First-principles data

With r2SCAN+rVV10, we obtain for the reaction Si2H5* → SiH(SiH3)* + H* (decomposition of an adsorbed fragment; the group's H moves to a surface Ge atom that is bonded to its site, and its Si atom bonds to a surface Ge atom that is bonded to its site) at neighbouring atoms of two dimers in one row (Ge-Si2H5 and Ge-H) on otherwise clean Ge(001)-2×1 (2.56 nm² cell) (remark: a state with two lone dangling bonds may have a lower, spin-polarized form) a length of the new H-Ge bond in the product of 1.55 Å and a length of the new Si-Ge bond in the product of 2.41 Å.